Simulation summary

| formula | space group | method | result |
|---|---|---|---|
| B2Nb2Ru | P4/mnc | anisotropic Eliashberg theory in r²SCAN | anisotropic Eliashberg T_c (r2SCAN) 4.3 K |
| MgSiAs2 | Pna21 | r²SCANh | ion-clamped dielectric constant 8.15; minimum optical phonon frequency at q = 0 67 cm-1; wavenumber of the highest vibrational mode at the Brillouin zone center with TO–LO splitting 434 cm-1 |